First-principles data

PET-OMat-S (machine-learned potential) gives ZnPdZr4 in P4/mmm an elastic modulus C44 of 59.79 GPa, a Poisson's ratio (Voigt–Reuss–Hill average) of 0.343, a v_L (polycrystal) of 4.540 km/s, a speed of sound (shear waves, polycrystal) of 2.222 km/s and a Θ_D (elastic) of 271.9 K.
r²SCAN gives CdMg3Te2S2 in Cmm2 a direction-averaged optical dielectric constant of 4.941 and a long-wavelength refractive index n_∞ averaged over polarisation directions of 2.223.